First-principles data

La3Zn2In2 in C2/m, monoclinic by r2SCAN → lanthanum 5d occupation number per atom 2.3, occupied La 5d band centre relative to E_F -1.48 eV, lanthanum 4f occupation number per atom 0.1, occupied La 4f band centre relative to E_F -1.03 eV, zinc 3d occupation number per atom 9.9, occupied Zn 3d band centre relative to E_F -7.30 eV
VW in P4/nmm by r2SCAN → vanadium 3d occupation number per atom 3.9, occupied V 3d band centre relative to E_F -1.38 eV, tungsten 5d occupation number per atom 5.0, occupied W 5d band centre relative to E_F -2.41 eV
La2NiIrGa in P4/nmm, tetragonal by r2SCAN → iridium 5d occupation number per atom 8.1, occupied Ir 5d band centre relative to E_F -2.34 eV, gallium 4s occupation number per atom 1.3, occupied Ga 4s band centre relative to E_F -6.55 eV, gallium 4p occupation number per atom 2.3, occupied Ga 4p band centre relative to E_F -2.25 eV
Zr2OsSi2 in P4/mbm, tetragonal by r2SCAN → zirconium 4d occupation number per atom 3.1, occupied Zr 4d band centre relative to E_F -2.39 eV, osmium 5d occupation number per atom 7.1, occupied Os 5d band centre relative to E_F -2.50 eV, silicon 3p occupation number per atom 2.9, occupied Si 3p band centre relative to E_F -3.62 eV
Ba2Zn4InSn3 in P-4m2, tetragonal by r2SCAN → barium 5p occupation number per atom 6.0, occupied Ba 5p band centre relative to E_F -13.77 eV, zinc 3d occupation number per atom 10, occupied Zn 3d band centre relative to E_F -7.52 eV, indium 5s occupation number per atom 1.5, occupied In 5s band centre relative to E_F -5.18 eV
Sr2InVO6 in Fm-3m, cubic by r2SCAN → oxygen 2p occupation number per atom 5.0, occupied O 2p band center relative to the valence band maximum -2.12 eV
Ba2Mg12Al5 in R-3m, rhombohedral by r2SCAN → barium 5p occupation number per atom 6.0, occupied Ba 5p band centre relative to E_F -13.71 eV, aluminum 3p occupation number per atom 3.1, occupied Al 3p band centre relative to E_F -2.73 eV
Ca2HfZrAs4 in P2/m, monoclinic by r2SCAN → hafnium 5d occupation number per atom 2.7, zirconium 4d occupation number per atom 2.8, arsenic 4s occupation number per atom 1.6, occupied As 4s band centre relative to E_F -10.62 eV, arsenic 4p occupation number per atom 4.3, occupied As 4p band centre relative to E_F -2.53 eV
KLi2AcI6 in R3 by r2SCAN+rVV10 → potassium 3p occupation number per atom 6.0, occupied K 3p band center relative to the valence band maximum -12.54 eV, actinium 6d occupation number per atom 1.7, actinium 5f occupation number per atom 0.5, occupied Ac 5f band center relative to the valence band maximum -1.96 eV, iodine 5p occupation number per atom 5.5
MnP2S8 in P-1, triclinic by r2SCAN+rVV10 → manganese 3d occupation number per atom 5.3, occupied Mn 3d band center relative to the valence band maximum -3.38 eV, phosphorus 3p occupation number per atom 2.8, sulfur 3p occupation number per atom 4.4, occupied S 3p band center relative to the valence band maximum -2.98 eV
C20H14Co in P-1, triclinic by r2SCAN+rVV10 → cobalt 3d occupation number per atom 7.6, occupied Co 3d band center relative to the valence band maximum -2.59 eV, carbon 2p occupation number per atom 3.0, occupied C 2p band center relative to the valence band maximum -7.26 eV, hydrogen 1s occupation number per atom 0.6, occupied H 1s band center relative to the valence band maximum -8.14 eV
KCuNpCl6 in P-31c, trigonal by r2SCAN+U+rVV10 → potassium 3p occupation number per atom 6.0, occupied K 3p band center relative to the valence band maximum -12.72 eV, copper 3d occupation number per atom 9.9, occupied Cu 3d band center relative to the valence band maximum -0.98 eV, neptunium 6d occupation number per atom 2.1, neptunium 5f occupation number per atom 3.8
SrMg11Pd in C2/m by r2SCAN → palladium 4d occupation number per atom 9.7, occupied Pd 4d band centre relative to E_F -3.04 eV
ilmenite-type TlSbO3 in R-3, rhombohedral by r2SCAN+rVV10 → antimony 5p occupation number per atom 1.1, occupied Sb 5p band center relative to the valence band maximum -5.31 eV, oxygen 2p occupation number per atom 5.0, occupied O 2p band center relative to the valence band maximum -3.31 eV
In2Te3 in P21/c, monoclinic by r2SCAN+rVV10 → indium 5s occupation number per atom 1.1, occupied In 5s band center relative to the valence band maximum -5.97 eV, indium 5p occupation number per atom 1.7, tellurium 5s occupation number per atom 1.8, occupied Te 5s band center relative to the valence band maximum -10.81 eV, tellurium 5p occupation number per atom 4.3
Zr3RhPd2Zn3 in P-62m, hexagonal by r2SCAN → zinc 3d occupation number per atom 9.9, occupied Zn 3d band centre relative to E_F -7.25 eV
Ba6Bi2SbN in P21/c by r2SCAN+rVV10 → antimony 5s occupation number per atom 1.8, occupied Sb 5s band center relative to the valence band maximum -7.56 eV, antimony 5p occupation number per atom 4.8, occupied Sb 5p band center relative to the valence band maximum -0.70 eV, nitrogen 2p occupation number per atom 4.8, occupied N 2p band center relative to the valence band maximum -0.98 eV
Ba3Pt2O9 in R-3c, rhombohedral by r2SCAN → barium 5p occupation number per atom 5.9, occupied Ba 5p band centre relative to E_F -11.22 eV, platinum 5d occupation number per atom 7.2, occupied Pt 5d band centre relative to E_F -5.20 eV, oxygen 2p occupation number per atom 4.9, occupied O 2p band centre relative to E_F -2.90 eV
Ga2TeSeS in Cc, monoclinic by r2SCAN+rVV10 → gallium 4s occupation number per atom 1.0, occupied Ga 4s band center relative to the valence band maximum -7.34 eV, gallium 4p occupation number per atom 1.8, tellurium 5s occupation number per atom 1.7, occupied Te 5s band center relative to the valence band maximum -10.85 eV, tellurium 5p occupation number per atom 4.2
LaYCrN4 in P21/m by r2SCAN → chromium 3d occupation number per atom 4.1, occupied Cr 3d band center relative to the valence band maximum -3.45 eV, nitrogen 2p occupation number per atom 3.9, occupied N 2p band center relative to the valence band maximum -2.21 eV
Mn3GeN in Cmcm, orthorhombic by r2SCAN → manganese 3d occupation number per atom 5.5, occupied Mn 3d band centre relative to E_F -3.22 eV, germanium 4s occupation number per atom 1.6, occupied Ge 4s band centre relative to E_F -9.42 eV, germanium 4p occupation number per atom 3.4, occupied Ge 4p band centre relative to E_F -3.66 eV
In4Sn3O12 in P-1, triclinic by r2SCAN → tin 5p occupation number per atom 0.9, occupied Sn 5p band center relative to the valence band maximum -3.45 eV, oxygen 2p occupation number per atom 5.0, occupied O 2p band center relative to the valence band maximum -2.05 eV
La2Au3Zn4Ge in P-4m2, tetragonal by r2SCAN → lanthanum 5d occupation number per atom 2.4, occupied La 5d band centre relative to E_F -2.44 eV, lanthanum 4f occupation number per atom 0.2, occupied La 4f band centre relative to E_F -1.85 eV, gold 5d occupation number per atom 9.7, occupied Au 5d band centre relative to E_F -4.98 eV
LiRh in P-6m2, hexagonal by r2SCAN → rhodium 4d occupation number per atom 8.4, occupied Rh 4d band centre relative to E_F -2.31 eV